Simulation summary

When the abstraction reaction BBr₃ + SiCl₃ → BBr₂ + SiBrCl₃ in the gas phase is calculated with CCSD(T)//ωB97X-D3(BJ) (remark: the same calculation in ωB97M-V missed its lab check on activation energies; its basis overbinds saddles with such heavy atoms, so the barrier is probably too low), the ΔH‡ (298 K, doublet path, vs. separated reactants) is 45.6 kJ/mol. When the gas-phase reaction HfBr4 + NH3 → HfBr3(NH2) + HBr is calculated with PBE0-D3(BJ) (remark: not checked against measurements; the saddle lies below the separated products; the barrier from the reactants' complex may be much higher), the Δ‡H (one step, 298 K, from separated reactants) is 65.3 kJ/mol and the ΔS‡ (298 K, 1 bar), one step, relative to separated reactants is -131 J/(mol K). We ran r²SCAN-D4//PBE0-D3(BJ) on the gas-phase reaction S(OiPr)2 → S(OH)(OiPr) + propene (remark: not checked against measurements) and found that its one-step enthalpic barrier at 298 K is 181.4 kJ/mol. When the reaction of Al(CH₃)₂Cl with SiHCl₃ to form Al(SiCl₃)(CH₃)₂ and HCl in the gas phase is calculated with ωB97M-V//ωB97X-D3(BJ) (remark: not checked against measurements; the saddle lies below the separated products), the Δ‡H at 298 K (singlet PES, referenced to separated reactants) is 161.2 kJ/mol.